Simulation summary

- In₂Si₄O₁₁ (P1̄): r²SCAN+D3(BJ) formation energy -2.5 eV per atom
- ordered AlP₀.₈Sb₀.₂ (R3m): PET-MAD-S 1.6 (machine-learned potential) formation energy -0.6 eV per atom
- AuCu₅Al₂ (I4/mmm): MACE-MPA-0 (machine-learned potential) formation energy -0.2 eV per atom
- YGa₂AlN₄ (Pm): DFT (PBEsol) formation energy -1.0 eV per atom
- CaMg₂SeS₂ (Immm): PET-MAD-S 1.6 (machine-learned potential) formation energy -1.9 eV per atom
- Zr₃AuZn₂ (P4/mmm): hybrid DFT (HSE06) (remark: doubtful: it includes the strain energy of another functional's geometry) formation energy -0.3 eV per atom
- TiSTe (R3̄m): vdW-DF-cx (remark: doubtful: it includes the strain energy of another functional's geometry) formation energy -1.2 eV per atom
- Hg3As2BrCl (P1): DFT (LDA) formation energy -0.3 eV per atom